DFT results

trigonal YGaCl [P$\bar{3}$m1]; r2SCAN+rVV10; mass per unit volume: 4.50 g/cm³; E$_{hull}$ (compound itself excluded from the hull): -6 meV per atom; energy of cohesion: 4.53 eV/atom; DOS at the Fermi level: 0.16 per eV per atom